Computed values

Within HSE06, the Si_Zr-Si_Zr associate in baddeleyite (ZrO₂) (remark: some electrons of Si_Zr–Si_Zr(-2) may be the host's own; some electrons of Si_Zr(-2) may be the host's own; a level of Si_Zr–Si_Zr may be missing) is found to have a binding energy of the complex (Fermi level at the conduction band minimum, energy cost of separating the pair) of 0.10 eV.